First-principles data

[the RPA on a reaction (on r²SCAN's orbitals)] AgI4In [P2/c, No. 13], reaction: release_I: RPA reaction energy for release of solid iodine = 0.29 eV per I atom
[HSE06] Ca3I3P [I4132, No. 214]: theoretical minimum vertical gap between the valence and conduction bands = 2.97 eV
[r²SCAN] Sr2RuH6 [Fm-3m]: E_form = -0.7 eV atom⁻¹
[r²SCAN] Fe3Ni [Cmmm, No. 65]: modulus of rigidity = 52 GPa, Young's modulus = 144 GPa
[r²SCAN] MoMn2B4 [Immm]: B_0 = 261 GPa
[r²SCAN] discandium carbide(0001) surface [P-3m1, No. 164]: surface energy = 1.0 J m-2
[r²SCAN] Mn6PtRh [P4/mmm, No. 123]: modulus of rigidity = 77 GPa, Young's modulus = 192 GPa
[r²SCAN] low-temperature monoclinic barium bismuthate [P21/c, No. 14]: E_form = -2.0 eV atom⁻¹
[r²SCAN] In3Na3O8Pd(001) surface [C2/m, No. 12] (remark: may be polar): surface energy = 1.6 J m-2
[r²SCAN] Be2Si3Ti3 [Cmcm, No. 63]: average volume per atom = 13 A^3/atom
[the RPA on the volume (on r²SCAN's orbitals)] Cu2Ge2Th [I4/mmm, No. 139]: RPA atomic volume = 17.33 A^3/atom
[r²SCAN+U] O7W2Y2 [C2/m, No. 12]: average volume per atom = 12 A^3/atom